First-principles data

We ran a collision-limit estimate on r2SCAN-D4//PBE0-D3(BJ) on the gas-phase reaction RuH2(PF3)4 → RuH2(PF3)3 + PF3 (remark: not checked against measurements) and found that its log10 of an upper bound on the high-pressure rate constant in s⁻¹ (200 °C) is -2.5, its log10 of an upper bound on the high-pressure rate constant in s⁻¹ (300 °C) is 1.2 and its log10 of an upper bound on the high-pressure rate constant in s⁻¹ (400 °C) is 3.9.

We ran rev-vdW-DF2//r2SCAN+rVV10 on the reaction MoO2Cl2 → MoO2Cl* + Cl* at a full inhibitor layer of butanethiol (bound by BuSH + OH* → C4H9S* + H2O; 5.2 per nm²), less one molecule per cell, on a-InGaZnO4 slab with 6.9 surface OH per nm² (A = 1.16 nm² per cell) (remark: not checked against measurements; one patch of a glass that a learned potential made; the slab has a lower form; the top may be a constrained point on the way into the layer) and found that its transition-state energy (relative to the separated reactants) is -0.36 eV.

When a Sn atom (bonded to 4 N, and to 2 Ru of the surface) of intact adsorbed Sn(NMe2)4 on clean (0001) surface of ruthenium (0.99 nm⁻² coverage) is calculated with r2SCAN+rVV10 (remark: partly dissociated, with a bond stretched by over 18%; at best metastable, as a reacted form is lower), the shortest bond length Sn-N is 2.07 Å, the longest bond length Sn-N is 2.48 Å, the bond length Sn-Ru (to the surface) is 2.78 Å and the height above the adsorbate-free surface's top heavy atom is 2.4 Å.

We ran LDA on r2SCAN+rVV10 geometries on a free-standing (001) film of 6 cation layers cut from polar orthorhombic (Pca21) Hf0.5Zr0.5O2 (polar axis c, Hf and Zr in alternate planes, with 1 × (O replaced by NH) on each face per 26 Å² cell, faces named by its polarization as cut) (remark: not checked against measurements) and found that its energy of the crystal that it was cut from relative to the bulk monoclinic (P21/c) phase is 43.9 meV per cation.

We ran r2SCAN+rVV10 on ZrO2:Be (3.12 cat%) in the monoclinic P21/c phase with compensating V_O on 1.56% of sites (unstressed, disorder represented by a single Zr31BeO63 quasirandom cell) and found that its effective coordination number of Be is 3.0, its mean bond length of Be is 1.572 Å, its effective coordination number of Zr is 6.6, its mean bond length of Zr is 2.138 Å, its effective coordination number of O is 3.3 and its mean bond length of O is 2.110 Å.

When a C atom (in C2H5; bonded to 3 H and C) of reacted AlEt3 (split into C4H10Al (on O) and C2H5 (on Si)) on amorphous SiO2 surface with OH at an areal density of 4.1 nm⁻² (0.69 nm⁻² coverage) is calculated with HSE06 ΔSCF on r2SCAN+rVV10 geometries (remark: not checked against measurements; one small patch, and a learned potential made the glass; the surface is metastable, as it has a lower form; other products may be lower), the core-level C 1s binding-energy shift (relative to C bonded to 3 H and C in gaseous AlEt3) is -0.55 eV.

We ran r2SCAN+rVV10//rev-vdW-DF2 on the reaction RhCp(CO)* → Rh(Cp)* + CO* on Rh(211) (remark: the same calculation in rev-vdW-DF2 missed its lab check; the slab's lower magnetic state isn't used) and found that its activation barrier from the adsorbed reactant is 0.35 eV.

We ran ωB97M-V//ωB97X-D3(BJ) on the post-reaction complex for the gas-phase ligand metathesis TaF5 + Al(C2H5)3 → Ta(C2H5)F4 + Al(C2H5)2F (singlet state) (remark: not checked against measurements) and found that its enthalpy at 298 K relative to the separated reactants is -177.9 kJ/mol.

We ran DFT-r2SCAN on a Zn atom (neighbours O at 1.86, 1.90, 1.92 and 2.28 Å; nearest metal Zn at 2.89 Å; 2.9 Å from the defect) at interstitial H (charge 0; as H on metal; nearest metals Zn at 1.8 Å, Ga at 2.8 Å, Zn at 2.9 Å, Zn at 3.0 Å and Zn at 3.2 Å) in amorphous oxide with a metal composition of In:Ga:Zn = 1:3:6 (remark: a learned potential made the glass; the structure isn't a minimum in HSE06; the isotropic part lacks core polarization; this form is never the stable one in HSE06) and found that its isotropic ⁶⁷Zn hyperfine coupling is -5.0 MHz, its principal ⁶⁷Zn hyperfine value (smallest in size) is -4.8 MHz, its principal ⁶⁷Zn hyperfine value (middle in size) is -4.9 MHz and its principal ⁶⁷Zn hyperfine value (largest in size) is -5.2 MHz.

When the reaction P-O + HF → P-F + H-O of one molecule with one P-O bond in phosphosilicate glass with one P to eight Si (modelled as Si32P4O74) (at one 1.58 Å bond picked for a low transition state, with the attacked P bonded to 4 O, and the leaving O to 1 P and 1 Si at an angle of 137° to the bond) is calculated with r2SCAN+rVV10 (remark: this method missed its lab check on reaction energies; the glass is a bond-switching model), the reaction energy (from the free gas and the empty glass, negative if favourable) is -0.70 eV.

When the reaction Al(CH3)2BrCl* → Al(CH3)2Br* + Cl* on Al/Sc-terminated Al3Sc(111) is calculated with harmonic transition-state theory on r2SCAN+rVV10//rev-vdW-DF2 (remark: the same calculation in rev-vdW-DF2 missed its lab check on barriers), the log10 of the forward rate constant in s⁻¹ (200 °C) is 10.2, the log10 of the forward rate constant in s⁻¹ (300 °C) is 10.6, the log10 of the forward rate constant in s⁻¹ (400 °C) is 10.8 and the log10 of the backward rate constant in s⁻¹ (300 °C, per site at unit coverages) is 7.8.

When one Kr atom in amorphous SiOCN containing 11 atomic percent hydrogen (modeled as Si40O40N18C10H14) (at the bottleneck of one simulation cell, in a ring of 9 Si, 6 N and 3 O atoms, centered 1.64 Å from the nearest atom of the unperturbed glass, shortest contact Kr–H 2.42 Å) is calculated with r2SCAN+rVV10 (remark: the glass is a bond-switching model), the length of the hop over the barrier is 5.3 Å, the largest net move of an atom of the glass in the hop over the barrier is 0.2 Å, the barrier of that single hop from its shallower side (at coarser settings) is 1.25 eV and the barrier of that single hop from its deeper side (at coarser settings) is 1.88 eV.

When the I-loss channel forming CFI2⁻ in DEA to gaseous CFI3 is calculated with r2SCAN-D4//ωB97X-D3(BJ) (remark: not checked against measurements), the thermochemical threshold energy at 0 K is -0.85 eV.

We ran ωB97M-V//ωB97X-D3(BJ) on the gas-phase ion-pair formation e⁻ + BMe2(NEtMe) → BMe2⁻ + NEtMe⁺ (rearranged) + e⁻ (remark: not checked against measurements) and found that its thermochemical threshold energy at 0 K is 10.43 eV.

When SiO adsorbed on Si-terminated NbSi2(10-12) is calculated with detailed balance with unit sticking on rev-vdW-DF2 (remark: this method missed its lab check on binding energies), the log10 of the desorption rate constant in s⁻¹ (200 °C) is -12.1, the log10 of the desorption rate constant in s⁻¹ (300 °C) is -7.2 and the log10 of the desorption rate constant in s⁻¹ (400 °C) is -3.7.

When the gas-phase dissociation Nb(NEt2)3 → Nb(NEt2)2 + NEt2 is calculated with B2GP-PLYP-D3(BJ)//ωB97X-D3(BJ) (remark: not checked against measurements), the bond dissociation energy at 0 K is 3.36 eV.

When EtOH adsorbed on bare CoSi2(111), ending in a Si-Co-Si trilayer (molecular adsorption, coverage 0.91 nm⁻²) is calculated with vdW-DF2 (remark: not checked against measurements), the adsorption energy (negative if bound) is -0.34 eV.

We ran LAK on r2SCAN geometries on an O atom (bonded to 1 In and 3 Zn; 3.26 Å from the defect) at an O vacancy (charge 0; the missing O was bonded to 1 In, 1 Ga and 1 Zn; nearest metals Ga at 1.4 Å, Zn at 1.5 Å, In at 2.8 Å, Ga at 3.3 Å and Zn at 3.5 Å) in amorphous In-Ga-Zn oxide (In:Ga:Zn = 1:1:4) (remark: such values missed their lab check; a learned potential made the glass) and found that its quadrupole coupling C_Q of ¹⁷O is -2.58 MHz.

When w-GaN:Lu with Lu at 8.33% of cation sites (zero external stress, random alloy modelled by one Ga44Lu4N48 SQS, no domain walls) is calculated with DFT-HSE06 (remark: not checked against measurements), the piezoelectric constant e33 is 1.02 C/m², the piezoelectric constant e31 is -0.46 C/m², the piezoelectric constant e15 is -0.28 C/m² and the piezoelectric constant e31,f of a clamped film is -0.79 C/m².

We ran ωB97M-V//r2SCAN+rVV10 on Hf(NEtMe)4 adsorbed on amorphous Al2O3 with 7.2 F per nm² (coverage 0.45 per nm², intact) (remark: not checked against measurements; one small patch, and a learned potential made the glass; the surface is metastable, as it has a lower form; a bond of the surface opens) and found that its adsorption energy (negative if bound) is -2.98 eV.

We ran ωB97M-V//ωB97X-D3(BJ) on the gas-phase dissociation GaCl(NMe3)⁺ → GaCl + NMe3⁺ (remark: not checked against measurements) and found that its dissociation energy at 0 K is 0.57 eV.

When adsorbed HF on Al/Ir-terminated IrAl(110) is calculated with detailed balance with unit sticking on r2SCAN+rVV10//rev-vdW-DF2 (remark: the same calculation in rev-vdW-DF2 missed its lab check on binding energies), the log10 of the desorption rate constant in s⁻¹ (200 °C) is 11.5, the log10 of the desorption rate constant in s⁻¹ (300 °C) is 12.0 and the log10 of the desorption rate constant in s⁻¹ (400 °C) is 12.3.

When the gas-phase electron-impact dissociative ionization e + SiCl2(CO) → SiCl2⁺ + CO + 2e is calculated with ωB97M-V//ωB97X-D3(BJ) (remark: not checked against measurements), the thermochemical threshold energy at 0 K is 9.68 eV.

We ran transition-state theory on rev-vdW-DF2//r2SCAN+rVV10 on the reaction Ru(tmm)(CO)3 → Ru(tmm)(CO)2* + CO* (Ru(tmm)(CO)3 = tricarbonyl(trimethylenemethane)ruthenium) at a full inhibitor layer of trimethoxy(propyl)silane (bound by Si(nPr)(OMe)3 → SiC5H13O2* + CH2O* + ½ H2; 2.0 per nm²) on bare Mo(110) (1.54 nm² cell, gas at 10 Pa) (remark: not checked against measurements; from a constrained structure, not a true saddle; the inhibitors move aside, over an unknown barrier; the product can fall back, so it assumes a further step that takes 1 s; the top may be a constrained point on the way into the layer; with estimated vibrations) and found that its log10 of the net rate per site in s⁻¹, ignoring competing reactions (150 °C) is -8.7, its log10 of the net rate per site in s⁻¹, ignoring competing reactions (250 °C) is -9.0 and its log10 of the net rate per site in s⁻¹, ignoring competing reactions (350 °C) is -10.0.